First-principles data

Formula, System, Method, Remark, Formation energy of substitutional Pd on the Zr site (referenced to the elemental solids) [eV], Energy of segregation from the corresponding site 4.6 Å deep to this site (negative if favorable) [eV]
Pd in place of one Zr atom 4.3 Å below the Si-terminated ZrSi2(021) surface, axes c < a < b, r2SCAN+rVV10 on rescaled rev-vdW-DF2 geometries, the same calculation in rev-vdW-DF2 missed its lab check on pure metals, 3.32, 0.18